Calculated properties

We ran LDA on r2SCAN+rVV10 geometries on a shorted capacitor of polar (Pca21) Hf0.5Zr0.5O2 (001) between Pd(111) electrodes (8 cation planes thick, ordered alloy, fcc Pd strained to fit the film, abrupt single-domain model, polarization counted from cubic fluorite) (remark: not checked against measurements; the electrode is strained by up to 5.4%) and found that its electric field in the film perpendicular to the interfaces (positive in the polarisation direction) is 1.7 MV/cm.

We ran ωB97M-V//ωB97X-D3(BJ) on gaseous RhO3⁺ (cation of: rhodium trioxide) (remark: a ground state's spin is unsure; spin-contaminated) and found that its GS spin multiplicity is 3.